First-principles data

At the rev-vdW-DF2 level, the band of the O-H stretch of weakly hydrogen-bonded OH bonded to Si (one mode per cell) at the reacting site after the step O-MoCl4* + H2O → O-MoCl3(OH)* + HCl (earlier: MoCl5 binds at O-H and loses Cl as HCl) on α-cristobalite SiO2(101) with 4.9 single silanols per nm² (1.6 nm² cell) (remark: not checked against measurements; the product may have lower forms) shows an infrared intensity (per cell, field normal to the surface) of 84 km/mol.

According to r²SCAN+rVV10, the band of the Si-H stretch of SiH bonded to three Si (one mode per cell) at the reacting site before the step SbH3(g) → SbH2* + H* (at two bonded surface atoms (bare Si and bare Si)) on otherwise H-covered Si(110) (1.3 nm² cell) (remark: not checked against measurements; this method's intensities are noisy on Si and Ge, and weak ones by twofold or more) has an infrared intensity (per cell, field normal to the surface) of 7.5 km/mol.